## Al₆Re (Cmcm, no. 63), stoichiometric composition
PBEsol + transition-state theory with r²SCAN vibrations results
remark: the same calculation in r2SCAN missed its lab check on diffusion in compounds; a lower path may exist
Arrhenius activation energy of the a-axis net-transport diffusion coefficient (not the tracer one) of Re at 300 °C: 3.80 eV
lg D of Re parallel to a at 100 °C, mass-transport diffusivity rather than tracer diffusivity, D in cm² s⁻¹: -50.1
lg D of Re parallel to a at 300 °C, mass-transport diffusivity rather than tracer diffusivity, D in cm² s⁻¹: -32.2
lg D of Re parallel to a at 400 °C, mass-transport diffusivity rather than tracer diffusivity, D in cm² s⁻¹: -27.3